DFT results

We ran rev-vdW-DF2 on PH2(ads) on the mixed Mo–Si termination of tetragonal MoSi2(110) and found that its smallest bond length between P of the adsorbate and Si of the surface is 2.27 Å, its smallest bond length between P of the adsorbate and Mo of the surface is 2.46 Å and its intramolecular P–H bond length of the adsorbed species is 1.43 Å.